Calculated properties

formula  symmetry  method  bulk modulus [GPa]
Ti5VC3  C2/m  r²SCAN  154
Rb3Tl3Bi2  Cmcm, No. 63  r²SCAN  14
Heusler Cu2TiIn  Fm-3m, No. 225  r²SCAN  135
Bi3Al5O12  Ia-3d, No. 230  r²SCAN  174
ErSeI  Pmmn, No. 59  r²SCAN+rVV10  22
P2Se3  P21/c  r²SCAN+rVV10  19
Nb5W3  R-3m  r²SCAN  221
NaCl-type ScBi  -  r²SCAN  64
Ni5InAs  P4/mmm, No. 123  r²SCAN  175
V4SiC2  Cmcm, No. 63  r²SCAN  242
Pr2N  P-3m1, No. 164  r²SCAN  57
Mg2HfO4  C2/m, No. 12  r²SCAN  143
Ti5NbC3  C2/m, No. 12  r²SCAN  202
YZr2Sn  Cmcm, No. 63  r²SCAN  79
Hg2Nb2O7 pyrochlore  -  r²SCAN  168
TaMo2Be2  P4/mbm, No. 127  r²SCAN  224
HfTaN2  Pbcm  r²SCAN  312
ScPd5Sb  P4/mmm, No. 123  r²SCAN  148
YAu2Zn9  I4_1/amd, No. 141  r²SCAN  107
V6SiC3  P21/m  r²SCAN  244
Pr2Dy3Si4  P21/c  r²SCAN  77
PtSnTe  Pca2_1, No. 29  r²SCAN  106
TaFeAs  Pnma  r²SCAN  158
Sr5Ni2Bi  I4/mcm  r²SCAN  28